Calculated properties

Ta2CdC [P6_3/mmc] was studied in PBEsol, where its bulk modulus B0 equals 183 GPa.

Within PBEsol, PdSn2 [Fm-3m] is found to have a bulk modulus B0 of 93 GPa.

Within HSE06, Y2ZnAl [P4/mmm] is found to have a bulk modulus B0 of 64 GPa.

Cu2HgPbSe2Te2 [Fmm2] was studied in PBEsol, where its bulk modulus B0 equals 53 GPa.